r2SCAN run on MnGeO4 (Cmmm) finished: calculated band gap = 1.1 eV
r2SCAN, with faces that a learned potential relaxed and DFT didn't run on tetragonal Fe8B2Sb (P422, tetragonal) finished: formation energy of a 5 nm particle, from slabs that a learned potential relaxed and DFT didn't = 0.219 eV per atom
r2SCAN run on K2CdThS4 (P2/m) finished: bulk modulus = 43 GPa
r2SCAN run on orthorhombic Zr3Co4Ge4 (Immm, orthorhombic) finished: magnetic moment = 0.0 μB/atom
r2SCAN run on trigonal CaMg2Zr3N6 (P-3m1, trigonal) finished: volume = 12 Å³/atom
r2SCAN run on hexagonal Zn3Ga2N4 (P63/mmc, hexagonal) finished: bulk modulus = 168 GPa
HSE06 run on cubic Si3As4 (P-43m, cubic) finished: magnetic moment = 0.0 μB/atom
r2SCAN run on Cs2C14Te3 (P1) finished: formation energy = -0.2 eV/atom